MS0 run on In2GaAlO6 (space group R-3) finished: volume = 11 Å³ per atom
DFT-r2SCAN run on B2 RuAl, Mg-on-Ru substitution, sublattice concentration 1/32 finished: lattice constant a = 2.989 Å, mean distance from the doped site to its 8 nearest neighbours = 2.717 Å, change in volume per atom = 0.669 %
DFT-HSE06 run on CoNi2Sn4(001) (space group C2/m), thickness t = 15.0 Å (remark: doubtful: it includes the strain energy of another functional's geometry) finished: surface energy = 0.9 J/m²
DFT-r2SCAN run on Zr5TaC2N4 (space group P-6m2) finished: lattice constant a = 3.178 Å, lattice constant c = 16.60 Å
DFT-PBEsol run on LaIr2SiGe (space group I2_12_12_1) finished: theoretical band gap = 0.0 eV
mTASK run on Mg2Ga (space group R32), neutral B in an interstitial position, 24 atoms per supercell finished: density of states within about 0.4 eV of the Fermi level = 0.300 states/eV per atom
DFT-PBEsol run on Li2UF8 (space group I4/mmm) finished: formation energy = -3.1 eV per atom
DFT-HSE06 run on Hf5ZrC6 (space group P-3m1), neutral C vacancy (site 1 of 3), 36 atoms per supercell finished: density of states within about 0.4 eV of the Fermi level = 0.094 states/eV per atom
mBEEF run on hexagonal Ga2S3 (space group P6_1) (remark: doubtful: it includes the strain energy of another functional's geometry) finished: formation energy = -0.8 eV per atom [experiment: Ga2S3 (Cc): formation enthalpy = -516.3 kJ/mol (298 K)]
AM05 run on NiTa2S6, neutral S vacancy (next to 1 Ni and 2 Ta) in a sheet, 27-atom cell finished: work function = 5.5 eV
PBEsol+U run on NaCrSe2 (space group R3m) finished: hole mass (harmonic mean over directions) = 0.682 m_e, largest spin moment on one atom = 3.394 μB [experiment: NaCrSe2 (R-3m): ordered moment = 2.3 μB (for Cr, neutron diffraction)]
DFT-r2SCAN run on Ti3Au5(110) (space group P4/mmm), thickness t = 9.6 Å (remark: doubtful) finished: surface energy = 1.3 J/m²
DFT-r2SCAN run on Mg3Y3Pt2Cu (space group P31m), neutral Pt vacancy, 27 atoms per supercell finished: density of states within about 0.4 eV of the Fermi level = 0.700 states/eV per atom
optB86b-vdW run on AgIn4 (space group I4/m) (remark: doubtful: it includes the strain energy of another functional's geometry) finished: formation energy = 0.0 eV per atom
DFT (LDA) run on Ta3AsP2 (space group P-6m2) finished: density of states within about 0.2 eV of the Fermi level = 0.167 states/eV per atom
DFT-HSE06 run on Zr3SeS (space group Cmcm) finished: theoretical band gap = 0.0 eV